Computed values

r²SCAN run on CaLaPt10Sb2 in R-3 finished: absorption cross section per particle volume (C_abs/V) for a small sphere immersed in water, 400 to 700 nm = 13 μm²/μm³, absorption cross section per particle volume (C_abs/V) for a small sphere immersed in water, 700 to 1350 nm = 3.9 μm²/μm³
r²SCAN run on orthorhombic YbB₂O₄ in Pbcn, #60 finished: absorption cross section per particle volume (C_abs/V) for a small sphere immersed in water, 400 to 700 nm = 8.5 μm²/μm³, absorption cross section per particle volume (C_abs/V) for a small sphere immersed in water, 700 to 1350 nm = 4.0 μm²/μm³
r²SCAN run on OsTe2 in Pa-3 finished: absorption cross section per particle volume (C_abs/V) for a small sphere immersed in water, 400 to 700 nm = 3.9 μm²/μm³, absorption cross section per particle volume (C_abs/V) for a small sphere immersed in water, 700 to 1350 nm = 0.46 μm²/μm³
r²SCAN+rVV10 run on Sr6Si2ON in Fm-3m finished: absorption cross section per particle volume (C_abs/V) for a small sphere immersed in water, 400 to 700 nm = 7.2 μm²/μm³, absorption cross section per particle volume (C_abs/V) for a small sphere immersed in water, 700 to 1350 nm = 7.5 μm²/μm³